First-principles data

At the DFT-LDA level, ZrTiV10 [C2/m] (remark: doubtful: it includes the strain energy of another functional's geometry) shows an enthalpy of mixing ΔH_mix from the Cmmm end members TiV5 and ZrV5 of 3.466 meV per atom.